Simulation summary

compound, space group, system, functional, remark, result
CaPd6Cu6, C2/m, "neutral vacant Cu site (site 1 of 2), 26-atom simulation cell", SG4, "doubtful: the average over energy may be far from the value at the Fermi level itself, and can even change the other way", DOS near EF (about ±0.4 eV) 0.499 states/eV per atom
Fe2Al3Si, Fd-3m, -, optB88-vdW, -, DOS near EF (about ±0.4 eV) 0.579 states/eV per atom
YNi3Cu9, P-1, "Co-on-Ni substitution (next to 8 Cu and 2 Ni), on 1 of 6 sublattice sites", r2SCAN+rVV10, -, DOS near EF (about ±0.4 eV) 0.488 states/eV per atom; spin polarization ratio near the Fermi energy -11.44 %; M_tot per cell 2.065 μ_B; maximum spin magnetic moment on a single atom 1.726 μ_B
ScAg8Zn4, C2/m, "neutral Ag vacancy (12-fold site), 26-atom cell", HISS, -, DOS near EF (about ±0.4 eV) 0.337 states/eV per atom
HfZrMoRh, P4mm, "neutral vacant Mo site, 32-atom simulation cell", PBEsol, -, DOS near EF (about ±0.4 eV) 0.863 states/eV per atom
Zr4Co7Ge6, Im-3m, -, HSEsol, -, DOS near EF (about ±0.4 eV) 0.428 states/eV per atom
Zr5Ti3N8, P4/mmm, "P-on-N substitution (site 2 of 5), doped with 6.25% phosphorus", AM05, -, DOS near EF (about ±0.4 eV) 0.403 states/eV per atom
α-Ta2C, P-3m1, "Gd substituting for Ta, 1 in 18", PBEsol, -, DOS near EF (about ±0.4 eV) 0.408 states/eV per atom; spin polarization ratio near the Fermi energy -3.85 %; M_tot per cell 7.274 μ_B; maximum spin magnetic moment on a single atom 6.784 μ_B
B2 NiMn, -, "W-on-Mn substitution, on 1 of 16 sublattice sites", PBEsol, -, DOS near EF (about ±0.4 eV) 0.960 states/eV per atom; spin polarization ratio near the Fermi energy -29.34 %; M_tot per cell 61.14 μ_B; maximum spin magnetic moment on a single atom 3.392 μ_B
Rh6B2Sn3Bi2, P-62m, "Pd-on-Rh substitution, on 1 of 12 sublattice sites", r2SCAN, -, DOS near EF (about ±0.4 eV) 0.424 states/eV per atom
YScB4, P6/mmm, "Hf-on-Y substitution, on 1 of 9 sublattice sites", HSE06, -, DOS near EF (about ±0.4 eV) 0.233 states/eV per atom
Co2Al5, P63/mmc, "Sn-on-Al substitution (next to 6 Al and 6 Co), on 1 of 20 sublattice sites", PBEsol, -, DOS near EF (about ±0.4 eV) 0.300 states/eV per atom
Ru7Ir3, P-6m2, "Cu-on-Ru substitution (site 1 of 4), doped with 14.3% copper", BLYP, -, DOS near EF (about ±0.4 eV) 1.059 states/eV per atom
Au2Cu4Sn3Bi3, P3m1, -, rev-vdW-DF2, -, DOS near EF (about ±0.4 eV) 0.414 states/eV per atom
Ni7Al, Fm-3m, "Cd-on-Al substitution, on 1 of 4 sublattice sites", r2SCAN+rVV10, -, DOS near EF (about ±0.4 eV) 0.988 states/eV per atom; spin polarization ratio near the Fermi energy -62.38 %; M_tot per cell 15.65 μ_B; maximum spin magnetic moment on a single atom 0.805 μ_B
Fe2RhPd, P4/mmm, "Au-on-Pd substitution, on 1 of 8 sublattice sites", HSEsol, -, DOS near EF (about ±0.4 eV) 0.363 states/eV per atom; M_tot per cell 0.000 μ_B; maximum spin magnetic moment on a single atom 3.631 μ_B
Zr4CO, Pnc2, "neutral Zr self-interstitial, 24-atom simulation cell", AM05, -, DOS near EF (about ±0.4 eV) 0.640 states/eV per atom
Pd2Ag7, P-62m, -, HSE06, -, DOS near EF (about ±0.4 eV) 0.228 states/eV per atom
Ta2Sn3S2Se8, P3m1, "neutral Se vacancy (site 6 of 8), 45-atom cell", r2SCAN+D3(BJ), -, DOS near EF (about ±0.4 eV) 0.307 states/eV per atom
MgAu8Ga2, P-1, -, PBEsol, doubtful, DOS near EF (about ±0.4 eV) 0.249 states/eV per atom
Mg2Au3Bi, P4/mmm, -, r2SCAN, -, DOS near EF (about ±0.4 eV) 0.361 states/eV per atom
MnAu14Ge, Amm2, "neutral vacant Au site (site 4 of 7), 32-atom simulation cell", PBEsol, -, DOS near EF (about ±0.4 eV) 0.386 states/eV per atom; spin polarization ratio near the Fermi energy -14.22 %; maximum spin magnetic moment on a single atom 4.054 μ_B
Ca3Pd7Ag2, C2/m, "neutral vacant Pd site (6-fold site), 36-atom simulation cell", r2SCAN+SOC, -, DOS near EF (about ±0.4 eV) 0.393 states/eV per atom
Ag7Al, P4/mmm, "neutral vacant Al site, 32-atom simulation cell", LDA, -, DOS near EF (about ±0.4 eV) 0.293 states/eV per atom
Zr3Zn3N, Fd-3m, "Hf-on-Zr substitution, on 1 of 12 sublattice sites", PBEsol, -, DOS near EF (about ±0.4 eV) 0.641 states/eV per atom
V2MoFe, Fm-3m, "Ru-on-Fe substitution, on 1 of 8 sublattice sites", r2SCAN, -, DOS near EF (about ±0.4 eV) 0.579 states/eV per atom
Y5NiSe4, I4/m, -, r2SCAN, -, DOS near EF (about ±0.4 eV) 0.606 states/eV per atom
Pt3Si, C2/m, "Au substituting for Pt (site 1 of 3), 1 in 24", HISS, -, DOS near EF (about ±0.4 eV) 0.192 states/eV per atom
HfRhCoIn, I-4m2, "Fe-on-Rh substitution, on 1 of 8 sublattice sites", N12, doubtful, DOS near EF (about ±0.4 eV) 0.587 states/eV per atom; spin polarization ratio near the Fermi energy 3.35 %; M_tot per cell 0.480 μ_B; maximum spin magnetic moment on a single atom 0.893 μ_B
AgCu8, C2/m, -, HSE06, -, DOS near EF (about ±0.4 eV) 0.225 states/eV per atom
Co8Pt, I4/mmm, "neutral O interstitial defect, 27-atom simulation cell", HSEsol, "doubtful: the cells may be in different spin or electronic states, so their differences needn't come from the stated change", DOS near EF (about ±0.4 eV) 0.293 states/eV per atom; spin polarization ratio near the Fermi energy -35.91 %; M_tot per cell 48.45 μ_B; maximum spin magnetic moment on a single atom 2.200 μ_B
Hf3ZrN2, C2/m, "O-on-N substitution (next to 4 Hf and 2 Zr), on 1 of 12 sublattice sites", r2SCAN+rVV10, -, DOS near EF (about ±0.4 eV) 0.606 states/eV per atom